First-principles data

Within rigid-ion Morse (force field), Ba₂SrTi₃O₉ (P3m1) (remark: doubtful) is found to have a bulk modulus of 164 GPa. Within GGA-PBEsol, Ba₃SrTa₂O₉ (P-3m1) is found to have a computed band gap of 3.36 eV.